Simulation summary

1. Al1 N6 Sc2 Y3 (P2/m): DFT (PBE) lattice constant a 5.733 Å, lattice constant b 3.291 Å, lattice constant c 8.072 Å
2. In3GaSe3S (P3m1), As substituting for S, under -3% of biaxial strain in the (0001) plane (on the ordered crystal's own axes), 1 in 4: PBE+D3(BJ) lattice constant a 3.811 Å, lattice constant c 16.41 Å, mean distance from the doped site to its 3 nearest neighbours 2.572 Å, change in volume per atom -1.657 %
3. LiH (Fm-3m): DFT (r2SCAN) lattice constant a 4.006 Å, density 0.821 g/cm³, mean distance to the nearest neighbour 2.003 Å, mean distance from Li to its 6 nearest neighbours 2.003 Å; vs lab value: a = 4.085 Å (rock salt, X-ray diffraction), density 0.775 g/cm³ (298 K, X-ray lattice constant)
4. Al1 In1 Sb2 (R3m): DFT (PBE) lattice constant a 4.545 Å, lattice constant c 22.29 Å
5. C2 Si1 Zr1 (P3m1), Sc_{Zr} center (site 1 of 2), on 1 of 8 sublattice sites: DFT (r2SCAN) lattice constant a 3.322 Å, lattice constant c 11.12 Å, mean distance from the doped site to its 4 nearest neighbours 2.169 Å, change in volume per atom -0.519 %
6. CsRbCl2 (P4/mmm), Sr substituting for Rb, under +2% of biaxial strain in the (001) plane, 1 in 8: DFT (PBE) lattice constant a 4.185 Å, lattice constant c 8.217 Å, mean distance from the doped site to its 8 nearest neighbours 3.236 Å, change in volume per atom 0.803 %
7. As1 Ga4 P3 (P3m1), Ge_{As} center, on 1 of 4 sublattice sites: DFT (PBE) lattice constant a 3.913 Å, lattice constant c 13.00 Å, mean distance from the doped site to its 4 nearest neighbours 2.442 Å, change in volume per atom 0.014 %
8. Ge1 Hg2 Se4 (C2): DFT (PBE) lattice constant a 8.225 Å, lattice constant b 11.68 Å, lattice constant c 5.815 Å, density 6.635 g/cm³, mean distance to the nearest neighbour 2.502 Å, mean distance from Ge to its 4 nearest neighbours 2.414 Å; vs lab value: Ge1 Hg2 Se4 (low-temperature tetragonal, I-4): density 7.223 g/cm³ (298 K, calculated from lattice parameters, X-ray)
9. Al2 As1 In1 P2 (P3m1), Si_{As} center, on 1 of 9 sublattice sites: DFT (PBEsol) lattice constant a 4.006 Å, lattice constant c 9.846 Å, mean distance from the doped site to its 4 nearest neighbours 2.454 Å, change in volume per atom -0.041 %
10. Ge1 Se1, 2D sheet: DFT (PBE) lattice constant a 3.971 Å, lattice constant b 4.252 Å, height between the outermost atoms 2.621 Å
11. SnGeSi2O8 (Immm): DFT (PBEsol) lattice constant a 5.751 Å, lattice constant b 6.153 Å, lattice constant c 6.313 Å
12. Pt1 Se1 (P42/mmc): DFT (r2SCAN) lattice constant a 3.668 Å, lattice constant c 6.434 Å